- SnZnAg2STe3 (Cm), +2% isotropic strain within the (001) plane: DFT-LDA reflectance (589 nm) 28.69 %, refractive index at a wavelength of 589 nm 3.091, imaginary refractive index (589 nm) 0.776, refractive index at a wavelength of 193 nm 1.454, imaginary refractive index (193 nm) 2.085
- PrMo2Si2C (P4/mmm), -0.75% biaxial strain in the (001) plane: GGA-PBEsol reflectance (589 nm) 51.06 %, refractive index at a wavelength of 589 nm 3.217, imaginary refractive index (589 nm) 2.918, refractive index at a wavelength of 193 nm 1.948, imaginary refractive index (193 nm) 2.429